Computed values

With SOGGA11, we obtain for BaSiN2 (#122) ((110)-plane biaxial strain: +2.4%, cell clamped out of plane) a static relative permittivity of 50.

Calculations on Ca2AgO6I (#146) (+3% axial strain in the [1-100] direction) with DFT-PBEsol yield a static relative permittivity of 10.